## HfO2 [Pca21], C on O's site next to Ta on Hf's site, charge 0, spin 1/2, on the O site with 3 Hf at a mean 2.10 Å, about C1 symmetry, nucleus: O with 2 Hf at 2.05 to 2.16 Å and 1 Ta at 2.11 Å, 2.69 Å from the atom with the most spin
HSE06 results
remark: this charge is never the stable one; the electron may be partly the host's own
a_iso(¹⁷O): -9.53 MHz
anisotropic part b of the ¹⁷O hyperfine interaction (A∥ = a_iso + 2b): -6.37 MHz
quadrupolar coupling constant χ of oxygen-17: 2.34 MHz
EFG asymmetry parameter η: 0.69
site spin magnetisation (Voronoi-cell integration): 0.038 electrons
s-orbital spin population in the atom's PAW sphere: 0.001 electrons

## alpha-Al2O3 [R-3c], Mn on Al's site, charge -1, spin 5/2, about C3 symmetry, nucleus: O with 3 Al at 1.81 to 1.93 Å and 1 Mn at 2.21 Å, 2.21 Å from the atom with the most spin, mean of 3 alike
HSE06 results
a_iso(¹⁷O): -8.49 MHz
anisotropic part b of the ¹⁷O hyperfine interaction (A∥ = a_iso + 2b): -1.65 MHz
quadrupolar coupling constant χ of oxygen-17: 2.69 MHz
EFG asymmetry parameter η: 0.68
site spin magnetisation (Voronoi-cell integration): 0.050 electrons
s-orbital spin population in the atom's PAW sphere: 0.005 electrons

## monoclinic ZrO2 [P2_1/c, No. 14], Ga atom occupying a Zr lattice site neighboring a Sc atom occupying a Zr lattice site, charge -1, spin 1/2, about C1 symmetry, nucleus: O with 1 Ga at 1.92 Å and 2 Zr at 2.03 to 2.15 Å, 2.73 Å from the atom with the most spin
r2SCAN on HSE06 geometries results
remark: this charge is never the stable one; in a test radical the isotropic part was over 25% off the all-electron value
a_iso(¹⁷O): -5.37 MHz
anisotropic part b of the ¹⁷O hyperfine interaction (A∥ = a_iso + 2b): -5.29 MHz